Simulation summary

- GaAl3As4 (space group Amm2), +3% uniaxial strain along [100], other dimensions held: DFT (PBEsol) (remark: doubtful) long-wavelength index of refraction (isotropic average) 3.299; vs measured: Al0.75Ga0.25As (alloy, F-43m): refractive index 3.027 (film, at 1550 nm, m-line grating coupling)